DFT results

At the PBEsol level, monoclinic BaBiO3 (C2/m) (remark: doubtful: the gap is so narrow that the bands may be crossed or inverted) shows a calculated band gap of 0.0 eV.
According to PBEsol, a sheet of CuSnO2 has an a-axis lattice constant of 3.782 Å, a mean NN distance of 1.999 Å, a vertical height h between the lowest and highest atoms of 1.522 Å, a minimum first-shell distance around O of 1.920 Å and a longest O–X distance (X = first-shell neighbor) of 1.920 Å.
According to HSEsol, FeSb2S4 (Pnma, No. 62) (under an applied pressure of 3 GPa) (remark: doubtful) has a calculated band gap of 1.3 eV.
According to LDA, SiWO5 (I4mm, No. 107) has a volume of 14 A^3/atom.